Computed values

PBE predicts that the (111) face of MnCo$_{3}$ (space group Pm-3m) (t$_{film}$ = 7.9 Å) (remark: doubtful) has an electron work function of 4.9 eV. r²SCAN+SOC gives the (11-20) face of W$_{2}$TaN$_{3}$ (space group P-6m2) (t$_{film}$ = 5.8 Å) an electron work function of 4.6 eV.